Calculations on CoMnAlO4 (cobalt manganese aluminum oxide) (No. 91) with r²SCAN+U yield an electron effective mass of 4.80 m0.

With DFT (r2SCAN), we obtain for LiHgInF6 (lithium mercury indium fluoride) (No. 102) an in-plane (ab) hole effective mass of 1.6 m0.

Calculations on NpPuO5 (neptunium plutonium oxide) (No. 15) with DFT (r2SCAN) yield a μ_0M_s of 0.52 T.

With r²SCAN+rVV10, we obtain for Rb2LiInAs2 (rubidium lithium indium arsenide) (No. 72) an electron effective mass of 0.17 m0.